With harmonic transition-state theory on rev-vdW-DF2, we obtain for CHC(a) → CH(a) + C(a) on the rhodium (100) surface (remark: this method missed its lab check on barriers) a log10 of the forward rate constant in s⁻¹ at 200 °C of 1.2, a log10 of the forward rate constant in s⁻¹ at 300 °C of 3.2, a log10 of the forward rate constant in s⁻¹ at 400 °C of 4.6 and a log10 of the reverse rate constant in s⁻¹ at 300 °C, per site at unit coverages of -4.4.
Calculations on the reaction Al(C2H5)2(Cp)* → Al(C2H5)(Cp)* + C2H5* on Al/Ru-terminated RuAl(110) with harmonic transition-state theory on r2SCAN+rVV10//rev-vdW-DF2 (remark: the same calculation in rev-vdW-DF2 missed its lab check on barriers; an adsorbate's ring lies on the surface, and has nearly left its metal; the slab's lower magnetic state isn't used) yield a log10 of the forward rate constant in s⁻¹ at 200 °C of 11.0, a log10 of the forward rate constant in s⁻¹ at 300 °C of 11.4, a log10 of the forward rate constant in s⁻¹ at 400 °C of 11.7 and a log10 of the reverse rate constant in s⁻¹ at 300 °C, per site at unit coverages of 8.0.
Calculations on the reaction AlH2(dmap)* → AlH(dmap)* + H* on Al/Cu-terminated η2-CuAl(001) (axes b < c < a) (dmap: 1-dimethylamino-2-propoxide) with harmonic transition-state theory on rev-vdW-DF2 (remark: this method missed its lab check on barriers) yield a log10 of the forward rate constant in s⁻¹ at 200 °C of 5.8, a log10 of the forward rate constant in s⁻¹ at 300 °C of 7.2, a log10 of the forward rate constant in s⁻¹ at 400 °C of 8.1, a log10 of the reverse rate constant in s⁻¹ at 300 °C, per site at unit coverages of 8.7 and a log10 γ at 300 °C, γ = reaction probability per gas-surface collision of 0.0.
With harmonic transition-state theory on r2SCAN+rVV10//rev-vdW-DF2, we obtain for the reaction NH* → H* + N* on Al-terminated NiAl(100) (remark: the same calculation in rev-vdW-DF2 missed its lab check on barriers) a log10 of the forward rate constant in s⁻¹ at 200 °C of -2.6, a log10 of the forward rate constant in s⁻¹ at 300 °C of 0.2, a log10 of the forward rate constant in s⁻¹ at 400 °C of 2.2 and a log10 of the reverse rate constant in s⁻¹ at 300 °C, per site at unit coverages of -4.5.
Calculations on the surface reaction SiCl4* → SiCl3* + Cl* on silicon-terminated tetragonal MoSi2(112) precovered with 8.1 CO/nm² (slab area 1.24 × 10⁻¹⁴ cm² per cell) with harmonic transition-state theory on rev-vdW-DF2 (remark: this method missed its lab check on clean surfaces' barriers; the surface itself rearranges; the layer rearranges into a lower form than its reference; an adsorbed state may be short-lived; the layer has a lower arrangement that the search missed; counts from the reactant's rearranged layer; the top may be too high, as its layer is in a higher form than the reactant's; may include a further rebuilding of the surface; may be too fast, as any rise to the separated fragments isn't counted) yield a log10 of the forward rate constant in s⁻¹ at 200 °C of 0.6, a log10 of the forward rate constant in s⁻¹ at 300 °C of 2.6 and a log10 of the forward rate constant in s⁻¹ at 400 °C of 4.0.
Calculations on NH3* dissociation to NH2* + H* on F/Mo(321) with 10.8 F atoms/nm² (slab area 1.11 × 10⁻¹⁴ cm² per cell) with harmonic transition-state theory on RPBE//rev-vdW-DF2 yield a log10 of the forward rate constant in s⁻¹ at 200 °C of 0.6, a log10 of the forward rate constant in s⁻¹ at 300 °C of 2.6, a log10 of the forward rate constant in s⁻¹ at 400 °C of 4.0 and a log10 of the reverse rate constant in s⁻¹ at 300 °C, per site at unit coverages of 3.2.
With harmonic transition-state theory on r2SCAN+rVV10//rev-vdW-DF2, we obtain for the dissociation of adsorbed SiClCH3 to adsorbed CH3 and SiCl on Si-terminated HfSi(210) (lattice constants b < c < a) (remark: the same calculation in rev-vdW-DF2 missed its lab check on barriers) a log10 of the forward rate constant in s⁻¹ at 200 °C of -1.0, a log10 of the forward rate constant in s⁻¹ at 300 °C of 1.6, a log10 of the forward rate constant in s⁻¹ at 400 °C of 3.4 and a log10 of the reverse rate constant in s⁻¹ at 300 °C, per site at unit coverages of 9.6.
Calculations on the reaction IrCp(CO)2* → IrCp(CO)* + CO* on Ir(111) precovered with 1.2 (Cp) per nm² (slab area 1.61 × 10⁻¹⁴ cm² per cell) with harmonic transition-state theory on optB88-vdW//rev-vdW-DF2 (remark: the same calculation in rev-vdW-DF2 missed its lab check on clean surfaces' barriers; an adsorbate's ring lies on the surface, and has nearly left its metal; may be too fast, as any rise to the separated fragments isn't counted) yield a log10 of the forward rate constant in s⁻¹ at 200 °C of 9.0, a log10 of the forward rate constant in s⁻¹ at 300 °C of 9.7 and a log10 of the forward rate constant in s⁻¹ at 400 °C of 10.2.
With harmonic transition-state theory on RPBE//rev-vdW-DF2, we obtain for the reaction Al(dmap)Cl2* → Al(dmap)Cl* + Cl* on Al-terminated Ni2Al3(10-11) (dmap: 1-dimethylamino-2-propoxide) a log10 of the forward rate constant in s⁻¹ at 200 °C of 11.8, a log10 of the forward rate constant in s⁻¹ at 300 °C of 11.9, a log10 of the forward rate constant in s⁻¹ at 400 °C of 12.0, a log10 of the reverse rate constant in s⁻¹ at 300 °C, per site at unit coverages of 7.0 and a log10 γ at 300 °C, γ = reaction probability per gas-surface collision of -0.5.
With harmonic transition-state theory on RPBE//rev-vdW-DF2, we obtain for the reaction Si2H6* + Br* → SiH3SiH2* + HBr* on Si-terminated NbSi2(10-12) precovered with 6.5 Br per nm² (1.53 nm² cell) (remark: the surface itself rearranges; an adsorbed state may be short-lived; the barrier may be too high, as the path starts above the reactants' lowest state; the layer rearranges into a higher form than its reference, and a lower one may exist) a log10 of the forward rate constant in s⁻¹ at 200 °C, per site at unit coverages of -15.3, a log10 of the forward rate constant in s⁻¹ at 300 °C, per site at unit coverages of -10.6 and a log10 of the forward rate constant in s⁻¹ at 400 °C, per site at unit coverages of -7.3.
Calculations on the reaction SiH3N(CH3)2* → N(CH3)2* + SiH3* on Si-terminated C54-TiSi2(111) precovered with 13.2 F per nm² (slab area 1.36 × 10⁻¹⁴ cm² per cell) with harmonic transition-state theory on optB88-vdW//rev-vdW-DF2 (remark: the same calculation in rev-vdW-DF2 missed its lab check on clean surfaces' barriers; the surface itself rearranges; the layer rearranges into a lower form than its reference; it may split as it lands; the layer has a lower arrangement that the search missed; the barrier may be too high, as the path starts above the reactants' lowest state; counts from the reactant's rearranged layer; the top may be too high, as its layer is in a higher form than the reactant's; the search may have missed a lower arrangement of the layer; may include a further rebuilding of the surface; the layer is metastable; may be too fast, as any rise to the separated fragments isn't counted) yield a log10 of the forward rate constant in s⁻¹ at 200 °C of -6.6, a log10 of the forward rate constant in s⁻¹ at 300 °C of -3.2 and a log10 of the forward rate constant in s⁻¹ at 400 °C of -0.9.
Calculations on the reaction Ru(CH2CHCHCH2)(PhEt)* + O* → Ru(CH2CHCHCH)(PhEt)* + OH* on Ru(0001) (PhEt: ethylbenzene) with harmonic transition-state theory on r2SCAN+rVV10//rev-vdW-DF2 (remark: the same calculation in rev-vdW-DF2 missed its lab check on barriers; a bond is so stretched that an adsorbate may be little more than its pieces; the barrier may be far too high, as the path may not begin at the reactant's lowest pose) yield a log10 of the forward rate constant in s⁻¹ at 200 °C, per site at unit coverages of -4.1, a log10 of the forward rate constant in s⁻¹ at 300 °C, per site at unit coverages of -1.4 and a log10 of the forward rate constant in s⁻¹ at 400 °C, per site at unit coverages of 0.6.